With r2SCAN+U, we obtain for magnesium vanadium oxide (Mg3V2O5) (space group P2_1/m) a formation enthalpy of -2.64 eV/atom.